Computed values

At the PBE against the same structure level, WTe2 in R-3m (compare: structure) shows a ΔE_PBE relative to the trial's reported lower-energy structure of 29 meV per atom.